DFT results

r2SCAN meta-GGA predicts that tetragonal SrCu<sub>6</sub>P<sub>2</sub> (#123) (remark: without LO-TO splitting) has a highest optical phonon frequency at Γ of 328 cm^-1. r2SCAN meta-GGA predicts that orthorhombic Y<sub>2</sub>Cr<sub>3</sub>O<sub>12</sub> (#70) (remark: without LO-TO splitting) has a highest optical phonon frequency at Γ of 1024 cm^-1. r²SCAN+rVV10 gives hexagonal LaAu<sub>3</sub>(CN)<sub>6</sub>·3H<sub>2</sub>O (#193) (remark: without LO-TO splitting) a highest optical phonon frequency at Γ of 3660 cm^-1. r2SCAN meta-GGA predicts that orthorhombic Dy<sub>2</sub>Se<sub>3</sub> (#62) (remark: without LO-TO splitting) has a highest optical phonon frequency at Γ of 208 cm^-1.